First-principles data

[evGW0@r2SCAN] Si3Ge5 (R3m), -1.5% biaxial strain in the (0001) plane: calculated band gap = 0.9 eV